Calculations on a substitutional hafnium impurity at the molybdenum site (HfMo) in dimolybdenum nitride [I4_1/amd, no. 141] with DFT (r2SCAN) yield a Hf Bader charge of 1.63 e, a magnetic moment on the Hf atom of 0 μB, an Ω_rel of 4.0 Å3 and a nearest Hf–N separation of 2.13 Å. With rev-vdW-DF2, we obtain for the band of the up-and-down vibration of H bonded to three Mo (mixed with the in-plane vibration of H bonded to three Mo; one mode per cell) at the reacting site after the step C5H5* → C5H4* + H* (earlier: Cp is adsorbed alone) on Mo(110) with no preadsorbed species (slab model with a cell area of 1.1 nm²) (remark: not checked against measurements; the product may have lower forms) an out-of-plane IR intensity per cell of 0.0 km/mol. Calculations on Al on Ge's site next to S on Ge's site in diamond-cubic Ge [Fd-3m] (net spin 0 μB at charge +1 and 1 μB at charge 0) with DFT (r2SCAN) (remark: depends on the cell's size; this method missed its lab check) yield a trap level E_t − E_v (+1/0) of 0.27 eV and a trap depth E_c − E_t (+1/0) of 0.17 eV. With DD-r²SCAN, we obtain for a substitutional cobalt impurity at the silicon site (CoSi) in 3C-silicon carbide [F-43m, no. 216] (net spin moment: 3 μB for charge 0, 4 μB for charge -1, metastable defect configuration for charge 0) (remark: the spin is unsure; such barriers missed their lab check, and real ones can be far lower) a classical electron trapping barrier from configuration-coordinate potential energy curves, defect charge 0 before capture of 1.23 eV, a Marcus activation energy for electron capture by the defect in charge state 0 of 1.18 eV and a Marcus barrier height for hole trapping at the defect with charge -1 of 0.49 eV. Calculations on a substitutional rhodium impurity at the hafnium site (RhHf) in ordered Hf0.5Zr0.5O2 [Pc, no. 7] (total spin moment of 0 μB in the -1 charge state and 1 μB in the -2 charge state) with HISS (remark: from an extrapolated curve; such barriers missed their lab check, and real ones can be far lower) yield a classical electron trapping barrier from configuration-coordinate potential energy curves, defect charge -1 before capture of 0.10 eV. Calculations on the ligand transfer F* + HCl → Cl* + HF, which hands Cl to a top Sc atom (originally bonded to 5 F) on ScF3(100) surface at its five-coordinated site (in-plane supercell area: 1.62 nm2) with HSE06-D3(BJ)//r²SCAN+rVV10 (remark: r2SCAN+rVV10 missed its lab check on barriers; a barrierless path may exist; a higher saddle may lie on the way; a lower path may exist; a more strongly bound state lies off this path; the saddle covers only a later part of the step; the saddle may be that of another motion) yield a maximum energy climb along the path through desorption, from any state to a later one of 0.98 eV. Calculations on an O atom (neighbours In at 2.05 Å (which has 5 O), In at 2.09 Å (6 O), In at 2.29 Å (4 O); 2.26 Å from the defect) at an O vacancy with one H 3.4 Å away (charge -1; as H on metal; the missing O was bonded to 3 In and 1 Zn; the metals nearest to the vacant site are Ga at 1.6 Å, In at 1.7 Å, In at 2.4 Å, Zn at 3.0 Å and In at 3.6 Å) in amorphous phase of In-Ga-Zn-O with 2:1:1 cation stoichiometry with r²SCAN ΔSCF (remark: not checked against measurements; a learned potential made the glass; metals trap two of the electrons, and in HSE06 such forms are almost never as stable as charge +1; without the cell's charged background, about 0.2 eV higher per unit of positive charge) yield an O 1s BE shift vs. mean O BE of the defect-free film of -1.00 eV. Calculations on 1L GaInSe3 (α-In2Se3 prototype, bottom→top Se-Ga-Se-In-Se) (fixed-cell uniform reversal beginning at 4-fold metal down, 6-fold up, s measured as path length over all atoms, polar form with bottom 4-fold metal) with r²SCAN+rVV10 (remark: not checked against measurements) yield an electrostatic potential step ΔV at path length s = 0.33 Å (upper minus lower vacuum) of -1.40 V, an electrostatic potential step ΔV at path length s = 0.67 Å (upper minus lower vacuum) of -1.33 V, an electrostatic potential step ΔV at path length s = 1 Å (upper minus lower vacuum) of -1.24 V, an electrostatic potential step ΔV at path length s = 1.34 Å (upper minus lower vacuum) of -1.11 V, an electrostatic potential step ΔV at path length s = 1.68 Å (upper minus lower vacuum) of -0.92 V and an electrostatic potential step ΔV at path length s = 1.97 Å (upper minus lower vacuum) of -0.72 V. With PBEsol + Landauer transport, we obtain for the N-terminated rock-salt TaN(111) / CsCl-type NiAl(110) junction (listed from the bottom up, matched at 11:8 surface cells, strained by up to 1.8%, each crystal's close-packed rows turned from the last one's by 8°) (remark: the same calculation in r2SCAN missed its lab check on sharp joins of pure metals; an idealized interface; a form of nearly equal energy has another resistance; a layer is distorted or partly rebuilt; this functional has a lower form) an AR of 5.42 fΩ m² and a Landauer conductance per unit cross-sectional area of 0.1613 ×10¹⁵ S/m². Calculations on a free-standing 0.55 nm thick (001) film of ZrSi2 [Cmcm] (3 atomic layers) with PBEsol on rescaled r²SCAN geometries (remark: not checked against measurements) yield an energy ΔE above the bulk crystalline phase (T = 0 K) of 0.693 eV atom⁻¹ and an excess energy normalized by the nominal surface area at 0 K of 1.85 J/m². Calculations on the silicon-magnesium pair (SiC–MgC) in carbon [Fd-3m, no. 227] (minimum-energy configuration at every charge state) with DD-r²SCAN yield a relaxation volume ΔV_rel of the +1 charge state, Fermi energy at the valence band edge of 15.8 Å3, a relaxation volume of the defect with charge +1, electron chemical potential at the CBM of 16.7 Å3, a minimum dE_f/dε over defect orientations for biaxial tensile strain in the (001) plane, q = +1, E_F at the VBM of -898 meV/%, a biaxial strain coefficient of the defect formation energy ((001) plane, tensile positive), highest value over all orientations, charge state +1, Fermi energy at the valence-band edge of -790 meV/%, a strain derivative of the defect formation energy for uniaxial stress along [110] (tensile strain positive), charge state +1, E_F at the VBM, minimum over defect orientations of -586 meV/% and an upper limit over orientations of the formation energy vs. tensile strain slope, uniaxial stress along [110], charge +1, Fermi energy at the valence band edge of -226 meV/%. Calculations on the gas-phase insertion Pt(MeCp)(CH3)3 + GeH2 → Pt(GeH2CH3)(MeCp)(CH3)2 with ωB97M-V//ωB97X-D3(BJ) yield a ratio of the Eckart tunneling-corrected to the uncorrected rate constant for the highest TS at 100 °C of 1, a ratio of the Eckart tunneling-corrected to the uncorrected rate constant for the highest TS at 200 °C of 1, a ratio of the Eckart tunneling-corrected to the uncorrected rate constant for the highest TS at 300 °C of 1 and a ratio of the Eckart tunneling-corrected to the uncorrected rate constant for the highest TS at 400 °C of 1. With HSE06 ΔSCF on r²SCAN+rVV10 geometries, we obtain for a surface Hf atom (bonded to 6 O, and to Cl of the adsorbate; 3.1 Å below the adsorbate-free surface's top heavy atom) beside the adsorbed product of the step O-H* + TaCl5 → O-TaCl4* + HCl on amorphous HfO2 surface at a coverage of 6.7 OH per nm² (areal coverage of 0.84 per square nanometer) (remark: its lab check passed, but had no case like this; one small patch, and a learned potential made the glass; the product may have lower forms; less sure for a transition metal in a compound) a Hf 4f7/2 chemical shift referenced to the substrate's own Hf 4f7/2 line of 0.58 eV. With RPBE//rev-vdW-DF2, we obtain for SiH3SiH2* on Co/Si-terminated CoSi(100) with 1.9 EtCp/nm² (periodic surface cell of 1.56 square nanometres) (remark: the same calculation in rev-vdW-DF2 missed its lab check on clean surfaces; the clean surface's cell may differ in width) an E_ads − E_ads(clean surface), positive if weaker of 0.27 eV. With PBEsol on HSE06 geometries, we obtain for Ni on Al's site in wurtzite AlN [P63mc] (charge -2, spin 1/2, about Cs symmetry, nucleus: N with 3 Al at 1.82 Å and 1 Ni at 2.06 Å, 2.06 Å from the atom with the most spin) an isotropic ¹⁴N hfcc of 6.72 MHz, a dipolar hyperfine coupling T of ¹⁴N (A∥ = A_iso + 2T) of 2.82 MHz, a ¹⁴N nuclear quadrupole coupling constant of 0.88 MHz and a site spin magnetisation (Voronoi-cell integration) of 0.047 electrons. With RPBE on rescaled rev-vdW-DF2 geometries, we obtain for N-terminated ε-TaN(10-11) with one Ta atom 3.3 Å below the surface replaced by Sb (remark: the same calculation in rev-vdW-DF2 missed its lab check on pure metals) a substitution energy E_sub with SbH3 gas minus 3/2 H2 as the Sb reservoir and solid Ta as the Ta reservoir of 3.73 eV. Calculations on MoO2Cl2 adsorbed on bare W-terminated WC(0001) (coverage 1.14 per nm², reacted: split into MoCl (on W), 2 × O (on W) and Cl (on W), 2 Mo-O and 1 Mo-Cl bonds opened) with r²SCAN+rVV10 (remark: this method missed its lab check; other products may be lower) yield an E_ads for reactive adsorption from the gas phase (negative if exothermic) of -6.67 eV. Calculations on the reaction CH3CH(CH3)OH* → CH3CH(CH3)O* + H* on Ru(0001) precovered with 2.9 PF3 per nm² (1.02 nm² cell) with RPBE//rev-vdW-DF2 yield a forward barrier E_a,fwd, referenced to the adsorbed reactant of 0.99 eV and a change in transition-state energy from the clean surface, with both energies relative to the gas of 0.12 eV. With r²SCAN with semicore states, we obtain for an O atom (bonded to 3 In and 1 Zn at 2.00 to 2.27 Å) in amorphous phase of In-Ga-Zn-O with 2:1:3 cation stoichiometry (defect-free, melt-quenched sample 3) (remark: such values missed their lab check; a learned potential made the glass) a NQCC C_Q for ¹⁷O of 4.22 MHz. With DFT (r2SCAN), we obtain for magnesium fluoride [P4_2/mnm, no. 136] (rutile-type structure, shear on (110) along [001], other stresses relaxed) a smallest magnesium–fluorine separation at maximum stress between atoms that were neighbours at zero strain of 1.9 Å and a max. Mg-F interatomic distance at max. stress (zero-strain neighbor list) of 2.13 Å. With DFT (r2SCAN), we obtain for an O atom (bonded to 2 In and 2 Zn; 3.01 Å from the defect) at an O vacancy with one H 2.7 Å away (charge -1; as H on metal; the missing O was bonded to 1 In and 3 Zn; the metals nearest to the vacant site are Zn at 1.6 Å, Zn at 1.8 Å, In at 2.0 Å, Zn at 2.2 Å and Zn at 3.1 Å) in amorphous In-Ga-Zn oxide (In:Ga:Zn = 5:1:6) (remark: such values missed their lab check; a learned potential made the glass; it may ionize in a larger cell; metals trap two of the electrons, and in HSE06 such forms are almost never as stable as charge +1) a NQCC C_Q for ¹⁷O of 2.12 MHz and a quadrupole asymmetry parameter η of 0.41. Calculations on an O atom (of a hydroxyl; neighbours Ga at 1.88 Å (which has 4 O), Ga at 1.88 Å (4 O); H at 1.015 Å; 1.01 Å from the defect) at interstitial H (charge +1; as a hydroxyl; nearest metals Ga at 2.4 Å, Ga at 2.6 Å, Zn at 2.6 Å, Ga at 2.6 Å and Zn at 3.2 Å) in Ga-Zn-O in the amorphous phase (Ga:Zn at. ratio 2:1) (spectral broadening 1 eV, measured ZnO peak used as the energy calibration standard) with LAK with a full core hole on r²SCAN geometries (remark: such values missed their lab check; a learned potential made the glass) yield an O K-edge absorption onset at a cross section of 0.25 Mb of 534.42 eV, a normalized first moment of the O K-edge XAS spectrum over 528–548 eV of 539.75 eV and an energy of the sole O K-edge XANES peak of 539.3 eV. With HISS, we obtain for a regular As-As bond with added H near the interface of Al2O3 on As-terminated GaAs(001) (1.0 Å into the GaAs from interface 1, the upper As-terminated (001) face of GaAs against Al2O3) (remark: one site in one model; not checked against measurements) a H binding energy at fixed charge state q = 0 (free-atom reference, positive = bound) of 1.57 eV, a H binding energy at fixed charge state q = -1 (free-atom reference, positive = bound) of 2.91 eV, a H binding energy E_b (free-atom reference, positive if bound, E_F at GaAs midgap) of 2.02 eV and a hydrogen binding energy referenced to the isolated atom in the n-type limit (Fermi energy at the CBM of GaAs, positive if favorable) of 2.83 eV. Calculations on an interstitial titanium atom (Ti_i) in ordered Mg0.5Zn0.5Se [P-4m2, no. 115] (ordered phase of the alloy) with r²SCAN+rVV10 yield a d_min(Ti–Se), q = +4 of 2.40 Å, a d_min(Ti–Se), q = +3 of 2.48 Å, a d_min(Ti–Se), q = +2 of 2.69 Å and a d_min(Ti–Zn), q = +1 of 2.66 Å.